Computed values

Within r2SCAN+rVV10, cerium gold sulfide (Ce2AuS4) (C2/m) is found to have a magnetic moment of 0.00 μB/atom.
barium lutetium yttrium sulfide (Ba3LuYS6) (R-3c) was studied in r2SCAN+rVV10, where its distance to the next valence band equals 0.00 eV.